DFT results

r²SCAN gives Si on Hf's site in HfZrO4 in Pc (net spin 0 μB at charge 0 and 1 μB at charge -1, in a metastable form at charge 0) (remark: such values missed their lab check) a relaxation energy in charge state 0, from the equilibrium geometry of charge state -1 of 1.95 eV, a Huang–Rhys factor in charge state 0, starting from the geometry of charge state -1 of 44, an energy of the effective phonon mode at charge 0, 1D configuration coordinate for the 0/-1 transition of 41 meV and an energy of the effective phonon mode at charge -1, 1D configuration coordinate for the 0/-1 transition of 25 meV.

HSE06 on r2SCAN geometries gives an In atom (bonded to 6 O; 3.75 Å from the defect) at an O vacancy holding one H (charge -1; as H on metal; the missing O was bonded to 4 In; nearest metals In at 1.7 Å, In at 2.3 Å, In at 2.4 Å, In at 2.7 Å and In at 3.2 Å) in non-crystalline In-Ga oxide of metal composition In:Ga = 3:1 (remark: such values missed their lab check, which had only other elements; a learned potential made the glass; it may ionize in a larger cell; metals trap two of the electrons, and in HSE06 such forms are almost never as stable as charge +1) a C_Q(¹¹⁵In) of 183 MHz.